Computed values

We ran transition-state theory on r2SCAN+rVV10 on the reaction Al-N + NH3 → Al-NH2 + H-N of one molecule with one Al-N bond in amorphous Al3O3N (at one 1.92 Å bond picked as typical, with the attacked Al bonded to 2 O and 2 N, and the leaving N to 4 Al at angles of 100°, 101° and 113° to the bond) (remark: not checked against measurements; a learned potential made the glass; other bonds change too; may be several orders of magnitude too high; the search is unsure in glasses with a metal; rough, as the saddle's unstable mode wasn't resolved; includes a lasting rearrangement of the glass; no tunnelling or back reaction) and found that its log10 of the rate per bond in s⁻¹ (in equilibrium with the gas at 1 bar, 25 °C) is -54.1.
We ran transition-state theory on r2SCAN+rVV10 on the reaction Si-N + CH3OH → Si-OCH3 + H-N of one molecule with one Si-N bond in amorphous Si2N2O network (at one 1.73 Å bond picked for a low transition state, with the attacked Si bonded to 1 O and 3 N, and the leaving N to 3 Si at angles of 93° and 156° to the bond) (remark: not checked against measurements; a learned potential made the glass; other bonds change too; the attacked bond doesn't fully break; a higher saddle may lie on the way; no tunnelling or back reaction) and found that its log10 of the rate per bond in s⁻¹ (in equilibrium with the gas at 1 bar, 400 °C) is -4.0 and its log10 of the rate per bond in s⁻¹ (in equilibrium with the gas at 1 bar, 900 °C) is -0.9.